DFT results

## Cs2SnI6 (cesium tin iodide) in Fm-3m, cubic, (111) face, 7.0 Å thick film
GGA-PBE results
electron affinity: 5.06 eV

## Hf2ZrS6 (hafnium zirconium sulfide) in C2/m, monoclinic, two-dimensional crystal, thickness of 2 layers
HSE06@PBE results
electron affinity: 4.87 eV

## CdHgZnTe3 (cadmium mercury zinc telluride) in Imm2, orthorhombic, (010) face, 9.0 Å thick film
GGA-PBEsol results
electron affinity: 3.95 eV

## Sb2S3, two-dimensional crystal
HSE06+D3(BJ) results
electron affinity: 4.09 eV